Computed values

[PBEsol] alpha-cristobalite SiO2 (101) surface carrying 4.9 × 10¹⁴ single silanols/cm², band of the Si-O stretch of OH bonded to Hf and Si (one mode per cell) at the reacting site after the step O-HfCl3* + tBuOH → O-HfCl2(OtBu)* + HCl (earlier: HfCl4 binds at O-H and loses Cl as HCl), cell covering 1.6 square nanometres (remark: such values missed their lab check in r2SCAN+rVV10; the product may have lower forms): harmonic wavenumber = 813 cm-1